Computed values

crystal, system, theory, remark, result
Ga-Zn-O in the amorphous phase (Ga:Zn at. ratio 1:1), "Ga atom (neighbours O at 1.77, 1.82 and 1.88 Å; H at 1.60 Å; nearest metal Zn at 2.93 Å; 1.59 Å from the defect) at an O vacancy holding one H (charge +1; as H on metal; the missing O was bonded to 2 Ga and 1 Zn; nearest metals Ga at 1.6 Å, Ga at 2.0 Å, Zn at 2.5 Å, Zn at 3.1 Å and Zn at 3.3 Å)", r2SCAN, "such values missed their lab check; a learned potential made the glass; the sign means little, as η is near 1", nuclear quadrupole coupling constant C_Q of ⁷¹Ga -12.9 MHz; EFG asymmetry parameter η 0.94
In-Ga-O in the amorphous phase (In:Ga at. ratio 1:5), "Ga atom (bonded to 4 O at 1.80 to 1.87 Å), defect-free, melt-quenched sample 3", HSE06 on r2SCAN geometries, such values missed their lab check; a learned potential made the glass, nuclear quadrupole coupling constant C_Q of ⁷¹Ga -24.0 MHz
"In-Ga-Zn oxide (amorphous, 1:4:1 metal atomic ratio)", "Ga atom (bonded to 5 O; 2.79 Å from the defect) at interstitial H (charge +1; as a hydroxyl; nearest metals Ga at 2.4 Å, Ga at 2.4 Å, Ga at 2.8 Å, Zn at 2.9 Å and Ga at 3.0 Å)", LAK on r2SCAN geometries, such values missed their lab check; a learned potential made the glass, nuclear quadrupole coupling constant C_Q of ⁷¹Ga -17.4 MHz
amorphous form of Ga2O3, "Ga atom (bonded to 4 O at 1.82 to 1.87 Å) (the higher in coupling of 2 such), defect-free, melt-quenched sample 5", HSE06 on r2SCAN geometries, such values missed their lab check; a learned potential made the glass, nuclear quadrupole coupling constant C_Q of ⁷¹Ga 26.5 MHz
In-Ga-O in the amorphous phase (In:Ga at. ratio 2:1), "Ga atom (bonded to 4 O; 3.49 Å from the defect) at an O vacancy (charge 0; the missing O was bonded to 4 In; nearest metals In at 1.8 Å, In at 1.9 Å, In at 2.4 Å, In at 2.5 Å and Ga at 3.5 Å)", HSE06 on r2SCAN geometries, such values missed their lab check; a learned potential made the glass, nuclear quadrupole coupling constant C_Q of ⁷¹Ga 24.1 MHz
Ga-Zn-O in the amorphous phase (Ga:Zn at. ratio 2:1), "Ga atom (bonded to 4 O; 2.94 Å from the defect) at an O vacancy (charge 0; the missing O was bonded to 2 Ga and 1 Zn; nearest metals Ga at 1.5 Å, Ga at 1.5 Å, Zn at 2.3 Å, Ga at 2.9 Å and Ga at 3.3 Å)", LAK on r2SCAN geometries, "such values missed their lab check; a learned potential made the glass; the sign means little, as η is near 1", nuclear quadrupole coupling constant C_Q of ⁷¹Ga -17.6 MHz
In-Ga-O in the amorphous phase (In:Ga at. ratio 1:2), "Ga atom (bonded to 5 O at 1.86 to 2.06 Å) (the higher in coupling of 2 such), defect-free, melt-quenched sample 8", HSE06 on r2SCAN geometries, such values missed their lab check; a learned potential made the glass, nuclear quadrupole coupling constant C_Q of ⁷¹Ga -10.6 MHz
amorphous Ga-Zn oxide (Ga:Zn = 5:1), "Ga atom (bonded to 5 O; 3.18 Å from the defect) at an O vacancy (charge +2; the missing O was bonded to 2 Ga and 1 Zn; nearest metals Ga at 1.8 Å, Zn at 2.4 Å, Ga at 2.5 Å, Ga at 3.2 Å and Ga at 3.5 Å)", HSE06 on r2SCAN geometries, such values missed their lab check; a learned potential made the glass, nuclear quadrupole coupling constant C_Q of ⁷¹Ga 15.5 MHz
"In-Ga-Zn oxide (amorphous, 10:1:1 metal atomic ratio)", "Ga atom (neighbours O at 1.87, 1.88, 1.96 and 1.98 Å; H at 1.79 Å; nearest metal Zn at 3.01 Å; 1.79 Å from the defect) at an O vacancy holding one H (charge +1; as H on metal; the missing O was bonded to 1 In, 1 Ga and 1 Zn; nearest metals Ga at 1.8 Å, Zn at 2.0 Å, In at 2.2 Å, In at 3.3 Å and In at 3.7 Å)", HSE06 on r2SCAN geometries, such values missed their lab check; a learned potential made the glass; the structure isn't a minimum in HSE06, nuclear quadrupole coupling constant C_Q of ⁷¹Ga -15.1 MHz; EFG asymmetry parameter η 0.71
"In-Ga-Zn oxide (amorphous, 1:2:1 metal atomic ratio)", "Ga atom (bonded to 5 O; 2.56 Å from the defect) at an O vacancy (charge 0; the missing O was bonded to 1 In and 3 Ga; nearest metals Ga at 1.4 Å, In at 2.0 Å, Ga at 2.3 Å, Ga at 2.6 Å and Ga at 3.5 Å)", HSE06 on r2SCAN geometries, such values missed their lab check; a learned potential made the glass, nuclear quadrupole coupling constant C_Q of ⁷¹Ga 14.8 MHz
"In-Ga-Zn oxide (amorphous, 1:3:6 metal atomic ratio)", "Ga atom (with a share of the trapped electrons; neighbours O at 1.89, 1.93 and 1.95 Å; nearest metal Zn at 2.55 Å; 2.29 Å from the defect) at interstitial H (charge -1; as a hydroxyl; nearest metals Ga at 2.3 Å, Zn at 2.3 Å, Zn at 2.6 Å, Zn at 2.7 Å and Zn at 2.8 Å)", r2SCAN, "such values missed their lab check; a learned potential made the glass; metals trap two of the electrons, and in HSE06 such forms are almost never as stable as charge +1; the sign means little, as η is near 1", nuclear quadrupole coupling constant C_Q of ⁷¹Ga -19.8 MHz; EFG asymmetry parameter η 0.94
amorphous Ga-Zn oxide (Ga:Zn = 1:2), "Ga atom (neighbours O at 1.83, 1.85, 1.86 and 2.01 Å; nearest metal Zn at 3.15 Å; 3.86 Å from the defect) at an O vacancy (charge +2; the missing O was bonded to 1 Ga and 2 Zn; nearest metals Ga at 1.9 Å, Zn at 2.6 Å, Zn at 3.0 Å, Ga at 3.0 Å and Zn at 3.6 Å)", r2SCAN, such values missed their lab check; a learned potential made the glass, nuclear quadrupole coupling constant C_Q of ⁷¹Ga 25.0 MHz; EFG asymmetry parameter η 0.32
"In-Ga-Zn oxide (amorphous, 1:1:2 metal atomic ratio)", "Ga atom (bonded to 4 O; 3.84 Å from the defect) at interstitial H (charge -1; as a hydroxyl; nearest metals Zn at 2.4 Å, Zn at 2.5 Å, Zn at 2.5 Å, Ga at 2.5 Å and Zn at 2.9 Å)", HSE06 on r2SCAN geometries, "such values missed their lab check; a learned potential made the glass; it may ionize in a larger cell; metals trap two of the electrons, and in HSE06 such forms are almost never as stable as charge +1", nuclear quadrupole coupling constant C_Q of ⁷¹Ga -8.1 MHz
"In-Ga-Zn oxide (amorphous, 2:3:1 metal atomic ratio)", "Ga atom (with a share of the trapped electrons; neighbours O at 1.86, 1.87 and 1.97 Å; nearest metal Ga at 2.39 Å; 2.34 Å from the defect) at interstitial H (charge -1; as a hydroxyl; nearest metals Ga at 2.3 Å, Zn at 2.5 Å, In at 2.6 Å, Ga at 3.1 Å and In at 3.1 Å)", HSE06 on r2SCAN geometries, "such values missed their lab check; a learned potential made the glass; metals trap two of the electrons, and in HSE06 such forms are almost never as stable as charge +1; includes a lasting rearrangement of the glass", nuclear quadrupole coupling constant C_Q of ⁷¹Ga -27.5 MHz; EFG asymmetry parameter η 0.83
In-Ga-O in the amorphous phase (In:Ga at. ratio 1:1), "Ga atom (neighbours O at 1.88, 1.90, 1.91 and 2.03 Å; H at 1.67 Å; nearest metal In at 2.94 Å; 1.67 Å from the defect) at an O vacancy with one H 2.1 Å away (charge -1; as H on metal; the missing O was bonded to 1 In and 2 Ga; the metals nearest to the vacant site are Ga at 1.4 Å, In at 1.7 Å, Ga at 2.5 Å, Ga at 3.4 Å and Ga at 3.4 Å)", HSE06 on r2SCAN geometries, "such values missed their lab check; a learned potential made the glass; the structure isn't a minimum in HSE06; metals trap two of the electrons, and in HSE06 such forms are almost never as stable as charge +1", nuclear quadrupole coupling constant C_Q of ⁷¹Ga 19.5 MHz; EFG asymmetry parameter η 0.52